Simulation summary

Within hybrid DFT (HSE06), Mg substituting for Ga near the a-HfO2/a-InGa3Zn2O8 interface (distance to interface 2 = 0.5 Å, in a-InGa3Zn2O8, O coordination number 4) (remark: one site in one model; shallow levels aren't counted) is found to have a stable charge with the Fermi level at the VBM of amorphous InGa3Zn2O8 of 1 e and a stable charge with the Fermi level at the CBM of amorphous InGa3Zn2O8 of -1 e.